CuYTe2 (P2/m, no. 10) by r2SCAN+D3(BJ) → volume 27.4 Å^3/atom
SnCdSiO5 (C2/c, no. 15) by hybrid DFT (HSE06) → theoretical smallest valence-to-conduction band gap at the same k-point 4.265 eV
CuAuScMg (F-43m, no. 216), lattice parameters set to MgScIrCu values by DFT (r2SCAN) → electron-phonon coupling parameter 0.368, electron mean free path λ (300 K) 7.819 nm
ordered SrAs0.25P2.75 (P1, no. 1) by DFT-PBEsol (remark: doubtful) → mean electronic dielectric constant ε_∞ 11.49, zero-frequency electronic refractive index (directional average) 3.390
AlTlCu2S4 (I-42m, no. 121) by DFT (r2SCAN) → mass density 5.003 g/cm^3, avg. NN distance r_NN 2.318 Å, cell length a 5.489 Å, c-axis length 10.72 Å, average Tl-site bond length (4 nearest neighbors) 2.580 Å
HfNiBi (F-43m), +3% biaxial strain in the (110) plane by hybrid DFT (HSE06) → volume 20.5 Å^3/atom
Ag3Zr6TiHf2 (Cmmm, no. 65), (001) biaxial strain, ε = +3% by DFT (r2SCAN) → volume 21.3 Å^3/atom
rock-salt quicklime, -0.8% [110] uniaxial strain by DFT (r2SCAN) → low-frequency dielectric constant 13.9 [experiment: unstrained CaO (Fm-3m): static permittivity = 11.6]